When Tl₂TeO₃ in P3 is calculated with an optimally tuned hybrid (PBE-based), the tuned share of exact exchange at short range is 22.1 % and the spread of the Wannier function that it's tuned on is 1.09 Å². When Na₄HgSb₂ (sodium mercury antimonide) in R3̄m is calculated with an optimally tuned hybrid (PBE-based), the tuned share of exact exchange at short range is 33.7 % and the spread of the Wannier function that it's tuned on is 3.98 Å². When CaIn2N2 in P63/mmc is calculated with an optimally tuned hybrid (PBE-based), the tuned share of exact exchange at short range is 14.3 % and the spread of the Wannier function that it's tuned on is 2.21 Å². We ran an optimally tuned hybrid (PBE-based) on K₂Zn₂O₃ (potassium zinc oxide) in P2₁/c and found that its tuned share of exact exchange at short range is 27.7 % and its spread of the Wannier function that it's tuned on is 1.14 Å². When LiPbF3 in R3c is calculated with an optimally tuned hybrid (PBE-based), the tuned share of exact exchange at short range is 38.2 % and the spread of the Wannier function that it's tuned on is 1.80 Å². We ran an optimally tuned hybrid (PBE-based) on HgWO4 in P2/c and found that its tuned share of exact exchange at short range is 20.5 % and its spread of the Wannier function that it's tuned on is 1.09 Å². We ran an optimally tuned hybrid (PBE-based) on CaInBr3 in Cmcm and found that its tuned share of exact exchange at short range is 45.3 % and its spread of the Wannier function that it's tuned on is 1.95 Å². When spinel Rh₂CdO₄ is calculated with an optimally tuned hybrid (PBE-based), the tuned share of exact exchange at short range is 15.9 % and the spread of the Wannier function that it's tuned on is 0.88 Å². When GaGe₂P in R3m is calculated with an optimally tuned hybrid (PBE-based), the tuned share of exact exchange at short range is 23.9 % and the spread of the Wannier function that it's tuned on is 4.33 Å². When rhombohedral LaGaO3 in R-3c is calculated with an optimally tuned hybrid (PBE-based), the tuned share of exact exchange at short range is 24.3 % and the spread of the Wannier function that it's tuned on is 1.37 Å². When Cs2Br3Cl3 in P21/m is calculated with an optimally tuned hybrid (PBE-based), the tuned share of exact exchange at short range is 41.5 % and the spread of the Wannier function that it's tuned on is 7.53 Å². When MgTeSe in P2₁3 is calculated with an optimally tuned hybrid (PBE-based), the tuned share of exact exchange at short range is 32.1 % and the spread of the Wannier function that it's tuned on is 3.06 Å². We ran an optimally tuned hybrid (PBE-based) on HgTaF₆ (mercury tantalum fluoride) in C2/m and found that its tuned share of exact exchange at short range is 50.0 % and its spread of the Wannier function that it's tuned on is 5.39 Å². We ran an optimally tuned hybrid (PBE-based) on Ba₂TaN₃ (barium tantalum nitride) in C2/c and found that its tuned share of exact exchange at short range is 15.5 % and its spread of the Wannier function that it's tuned on is 2.48 Å². We ran an optimally tuned hybrid (PBE-based) on Ga₂IBr in P1̄ and found that its tuned share of exact exchange at short range is 31.5 % and its spread of the Wannier function that it's tuned on is 2.59 Å². When BiAgCs₂Cl₆ double perovskite in Fm3̄m is calculated with an optimally tuned hybrid (PBE-based), the tuned share of exact exchange at short range is 40.6 % and the spread of the Wannier function that it's tuned on is 1.57 Å².